Calculated properties

At the GGA-PBEsol level, BeCd2SSe2 (Imm2) (remark: doubtful) shows a mean high-frequency relative permittivity of 7.013 and a direction-averaged n(0) of 2.648. According to rev-vdW-DF2, fluorite-type AuIn2 (+5.4% shear strain between [001] and [110]) has a computed band gap of 0.00 eV. In the lab, unstrained AuIn2 (Fm-3m) shows a band gap of 0 eV (a metal, no gap). At the r²SCAN level, TiPd6Ge6 (P6/mmm) shows a density of 8.876 g/cm³, a nearest-neighbor distance averaged over all atoms of 2.560 Å, a unit-cell parameter a of 5.533 Å, a c lattice constant of 7.917 Å and an avg. NN distance at the Pd site (10 neighbors) of 2.694 Å. At the GGA-PBEsol level, Mo3CAs (Cmcm) (+0.5% biaxial strain in the (001) plane) shows an electronic DOS in a window of about ±0.2 eV centered on the Fermi energy of 0.729 states/eV per atom, a strain energy per atom of 0.812 meV per atom and a mean in-plane stress (negative in compression) of 1.854 GPa.